{"compound": "(2×1) reconstruction of clean Si(001)", "system": "band of the scissor of SiH2 bonded to C and Ge (one mode per cell) at the reacting site after the step SiH3CH3(g) → SiH2CH3* + H* (at the two atoms of one dimer (bare Si and bare Ge)), cell covering 2.4 square nanometres", "method": "PBEsol", "remark": "not checked against measurements; the product may have lower forms; rough, from few k-points", "IR intensity per cell summed over both in-plane directions [km/mol]": 82}
{"compound": "amorphous SiO2 with 4.1 OH per nm²", "system": "band of the rock of CH3 bonded to Si (the highest in wavenumber of 3 such; 3 modes per cell) at the reacting site after the step O-H* + SiMe3(OEt) → O-SiMe3* + EtOH, 1.5 nm² cell", "method": "PBEsol", "remark": "not checked against measurements; one small patch, and a learned potential made the glass; the product may have lower forms; rough, from few k-points", "IR intensity per cell summed over both in-plane directions [km/mol]": 370}